GaLa5Se8 (I-4, no. 82), positive charge carriers (holes) | r2SCAN+SOC | thermopower at 300 K for a doping level of 1e+18 cm⁻³ 551 μV K⁻¹ | thermopower at 300 K for a doping level of 1e+19 cm⁻³ 355 μV K⁻¹ | thermopower at 300 K for a doping level of 1e+20 cm⁻³ 173 μV K⁻¹ | thermopower at 300 K for a doping level of 1e+21 cm⁻³ 36 μV K⁻¹
BeCd3O4 (Pmn21, no. 31), positive charge carriers (holes) | HSE06+SOC | thermopower at 300 K for a doping level of 1e+18 cm⁻³ 556 μV K⁻¹ | thermopower at 300 K for a doping level of 1e+19 cm⁻³ 361 μV K⁻¹ | thermopower at 300 K for a doping level of 1e+20 cm⁻³ 191 μV K⁻¹ | thermopower at 300 K for a doping level of 1e+21 cm⁻³ 111 μV K⁻¹
InLa2O6Y (P21/c, no. 14), positive charge carriers (holes) | r2SCAN+SOC | thermopower at 300 K for a doping level of 1e+18 cm⁻³ 625 μV K⁻¹ | thermopower at 300 K for a doping level of 1e+19 cm⁻³ 430 μV K⁻¹ | thermopower at 300 K for a doping level of 1e+20 cm⁻³ 260 μV K⁻¹ | thermopower at 300 K for a doping level of 1e+21 cm⁻³ 129 μV K⁻¹
lanthanum metaphosphate (LaP3O9) (C2221, no. 20), positive charge carriers (holes) | HSE06+SOC | thermopower at 300 K for a doping level of 1e+18 cm⁻³ 726 μV K⁻¹ | thermopower at 300 K for a doping level of 1e+19 cm⁻³ 527 μV K⁻¹ | thermopower at 300 K for a doping level of 1e+20 cm⁻³ 329 μV K⁻¹ | thermopower at 300 K for a doping level of 1e+21 cm⁻³ 132 μV K⁻¹
alpha-lithium aluminum oxide, positive charge carriers (holes) | r2SCAN+SOC | thermopower at 300 K for a doping level of 1e+18 cm⁻³ 726 μV K⁻¹ | thermopower at 300 K for a doping level of 1e+19 cm⁻³ 528 μV K⁻¹ | thermopower at 300 K for a doping level of 1e+20 cm⁻³ 329 μV K⁻¹ | thermopower at 300 K for a doping level of 1e+21 cm⁻³ 136 μV K⁻¹
hafnium tungstate (HfW2O8) (P-3m1, no. 164), electron transport | HSE06+SOC | thermopower at 300 K for a doping level of 1e+18 cm⁻³ -504 μV K⁻¹ | thermopower at 300 K for a doping level of 1e+19 cm⁻³ -308 μV K⁻¹ | thermopower at 300 K for a doping level of 1e+20 cm⁻³ -137 μV K⁻¹ | thermopower at 300 K for a doping level of 1e+21 cm⁻³ -47 μV K⁻¹
lutetium oxyiodide (LuOI) (P4/nmm, no. 129), positive charge carriers (holes) | r2SCAN+SOC | thermopower at 300 K for a doping level of 1e+18 cm⁻³ 609 μV K⁻¹ | thermopower at 300 K for a doping level of 1e+19 cm⁻³ 419 μV K⁻¹ | thermopower at 300 K for a doping level of 1e+20 cm⁻³ 263 μV K⁻¹ | thermopower at 300 K for a doping level of 1e+21 cm⁻³ 114 μV K⁻¹
Ba3N2OZn (P4/mmm, no. 123), electron transport | HSE06+SOC | thermopower at 300 K for a doping level of 1e+18 cm⁻³ -492 μV K⁻¹ | thermopower at 300 K for a doping level of 1e+19 cm⁻³ -298 μV K⁻¹ | thermopower at 300 K for a doping level of 1e+20 cm⁻³ -127 μV K⁻¹ | thermopower at 300 K for a doping level of 1e+21 cm⁻³ -32 μV K⁻¹